First-principles data

gas-phase dissociative ionization e⁻ + Mo(NtBu)2(NMe2) → Mo(NtBu)(NMe2) + NtBu⁺ (rearranged) + 2 e⁻ by B2GP-PLYP-D3(BJ)//ωB97X-D3(BJ) (remark: not checked against measurements) → thermochemical threshold at 0 K 11.29 eV